{"formula": "gaseous MnCp(OH)", "case": "name: (cyclopentadienyl)(hydroxo)manganese", "xc": "ωB97X-D3(BJ)", "shortest centre–ligand Mn–C bond distance [Å]": 2.354, "maximum Mn–C distance (central atom to ligand) [Å]": 2.366, "manganese–oxygen distance [Å]": 1.847, "cyclopentadienyl–manganese–oxygen angle [°]": 174}
{"formula": "gaseous MnCp(NH2)", "case": "name: amido(cyclopentadienyl)manganese", "xc": "ωB97X-D3(BJ)", "shortest centre–ligand Mn–C bond distance [Å]": 2.365, "maximum Mn–C distance (central atom to ligand) [Å]": 2.371, "manganese–nitrogen distance [Å]": 1.901, "cyclopentadienyl–manganese–nitrogen angle [°]": 180}